DFT results

Sn3Ge2S2Se8 [Cm], nanosheet, layer count 1; sX-LDA; theoretical band gap: 0.75 eV
Ti3MoNi2 [P4/mmm], (110) surface, 8.7 Å film; r2SCAN+rVV10; work function: 4.40 eV
TiCo4Cu [F-43m]; DFT-PBEsol; density of states within about 0.4 eV of the Fermi level: 1.223 states/eV per atom; spin polarisation near the Fermi level: -51.89 %; largest spin moment on one atom: 1.133 μB
Ta6Mo2W3Co [Immm]; DFT (r2SCAN); transverse speed of sound in a polycrystal: 2.509 km/s; elastic Debye temperature: 329.7 K